Within B2GP-PLYP-D3(BJ)//ωB97X-D3(BJ), gaseous Co(CO)(NO)(NCMe) (name: (acetonitrile)(carbonyl)(nitrosyl)cobalt) (remark: not checked against measurements; an electronic state is unsure) is found to have a vertical detachment energy of the rearranged anion of 2.05 eV. Within B2GP-PLYP-D3(BJ)//ωB97X-D3(BJ), gaseous Co(OAc)3 (name: tris(acetato)cobalt) (remark: not checked against measurements; not a one-electron transition, so may not be a spectrum's first strong band) is found to have an anion vertical detachment energy of 4.62 eV. Within B2GP-PLYP-D3(BJ)//ωB97X-D3(BJ), gaseous RhCp(CO)(NCMe) (name: (acetonitrile)(carbonyl)(cyclopentadienyl)rhodium) (remark: not checked against measurements; spin-contaminated) is found to have a vertical detachment energy of the rearranged anion of 2.36 eV.